{"formula": "α-germanium(II) telluride", "case": "Sn incorporated on the Ge sublattice, optimal growth conditions for forming the defect", "xc": "r2SCAN+rVV10 with HSE06 band edges", "formation energy with the Fermi level at midgap [eV]": 0.22}
{"formula": "NaCl-type barium monotelluride", "case": "Te vacancy", "xc": "r2SCAN+rVV10 with HSE06 band edges", "remark": "further charges may be stable", "double donor level (+1/+2) above E_v [eV]": 1.15, "double donor level (+1/+2) below E_c [eV]": 1.16, "donor level (0/+1) above E_v [eV]": 2.25, "donor level (0/+1) below E_c [eV]": 0.05}